Task: estimate the RPBE result for the (001) surface of MgPdIn3 (C2/m) (remark: on (001), next to In, Mg and Pd).
Answer: barrier to splitting gaseous N2 in RPBE 4.14 eV and transition-state energy for splitting N2 in RPBE 4.14 eV

Q: What does RPBE give for the (010) surface plane of orthorhombic NbSi (Cmcm, No. 63) (remark: on (010), next to Nb and Si)?
A: The barrier to splitting gaseous N2 in RPBE is 1.88 eV, the barrier to splitting adsorbed N2 in RPBE is 2.51 eV, the transition-state energy for splitting N2 in RPBE is 1.882 eV and the energy of N2's fragments side by side in RPBE is 0.00 eV.

Task: estimate the RPBE result for the (103) surface of ScTi2N2 (Immm) (remark: on (103), nearest to Ti).
Answer: barrier to splitting gaseous N2 in RPBE 0.01 eV

Q: What does RPBE give for the (10-14) surface plane of rhombohedral ordered Hf0.5Ti0.5C (R-3m, No. 166) (remark: on (10−14), next to C, Hf and Ti)?
A: The barrier to splitting gaseous N2 in RPBE is 2.05 eV, the barrier to splitting adsorbed N2 in RPBE is 2.16 eV and the transition-state energy for splitting N2 in RPBE is 2.05 eV.

Task: estimate the RPBE result for the (01-12) surface of Ca2Rh3Zn (R-3m) (remark: on (01−12), next to Ca and Rh).
Answer: barrier to splitting gaseous N2 in RPBE 1.47 eV, barrier to splitting adsorbed N2 in RPBE 2.37 eV, transition-state energy for splitting N2 in RPBE 1.47 eV and energy of N2's fragments side by side in RPBE 0.93 eV

Q: What does RPBE give for the (211) surface plane of tetragonal Ti3Si2 (P4/mbm, No. 127) (remark: on (211), with the saddle 1.39 eV below the gas)?
A: The barrier to splitting gaseous N2 in RPBE is 0.00 eV.

Task: estimate the RPBE result for the (111) surface plane of β-molybdenum monoboride (Cmcm, No. 63) (remark: on (111), next to B and Mo).
Answer: barrier to splitting gaseous N2 in RPBE 1.23 eV and energy of N2's fragments side by side in RPBE -0.86 eV

Q: What does RPBE give for the (0001) surface plane of niobium indium carbide MAX phase (remark: on the Nb side of (0001), nearest to Nb)?
A: The barrier to splitting gaseous N2 in RPBE is 0.02 eV.

Q: What does RPBE give for the (100) surface plane of trirutile ferrous tantalate (remark: on (100), next to Fe)?
A: The barrier to splitting gaseous N2 in RPBE is 5.35 eV and the transition-state energy for splitting N2 in RPBE is 5.354 eV.

Q: What does RPBE give for the (210) surface plane of alpha-zirconium monosilicide (remark: on (210), nearest to Si)?
A: The barrier to splitting gaseous N2 in RPBE is 0.88 eV, the barrier to splitting adsorbed N2 in RPBE is 1.22 eV and the transition-state energy for splitting N2 in RPBE is 0.88 eV.

Q: What does RPBE give for the (001) surface plane of monoclinic SrZnAl (C2/m, No. 12) (remark: on (001), next to Al, Sr and Zn)?
A: The barrier to splitting gaseous N2 in RPBE is 0.79 eV, the barrier to splitting adsorbed N2 in RPBE is 0.92 eV and the transition-state energy for splitting N2 in RPBE is 0.79 eV.

Task: estimate the RPBE result for the (31-2) surface plane of monoclinic HfTi4N4 (C2/m, No. 12) (remark: on (31−2), nearest to Ti).
Answer: barrier to splitting gaseous N2 in RPBE 0.02 eV

Q: What does RPBE give for the (111) surface plane of tetragonal iron trialuminide (FeAl3) (P42/mnm, No. 136) (remark: on (111), next to Al and Fe)?
A: The barrier to splitting gaseous N2 in RPBE is 0.70 eV and the transition-state energy for splitting N2 in RPBE is 0.701 eV.

Task: estimate the RPBE result for the (010) surface plane of orthorhombic YIrZn2 (Cmcm, No. 63) (remark: on (010), next to Y and Zn).
Answer: barrier to splitting gaseous N2 in RPBE 1.43 eV, barrier to splitting adsorbed N2 in RPBE 1.64 eV, transition-state energy for splitting N2 in RPBE 1.426 eV and energy of N2's fragments side by side in RPBE 0.64 eV

Task: estimate the RPBE result for the (010) surface of MgTi4N5 (Immm) (remark: on (010), next to Mg, N and Ti).
Answer: barrier to splitting gaseous N2 in RPBE 4.18 eV and transition-state energy for splitting N2 in RPBE 4.182 eV

Q: What does RPBE give for the (001) surface plane of orthorhombic Mn11Ge8 (Pnma, No. 62) (remark: on (001), next to Ge and Mn)?
A: The barrier to splitting gaseous N2 in RPBE is 1.39 eV, the barrier to splitting adsorbed N2 in RPBE is 1.62 eV, the transition-state energy for splitting N2 in RPBE is 1.386 eV and the energy of N2's fragments side by side in RPBE is 0.92 eV.

Q: What does RPBE give for the (11-2) surface plane of monoclinic Hf4CuSi4 (C2/m, No. 12) (remark: on (11−2), next to Hf and Si)?
A: The barrier to splitting gaseous N2 in RPBE is 0.67 eV and the energy of N2's fragments side by side in RPBE is -2.06 eV.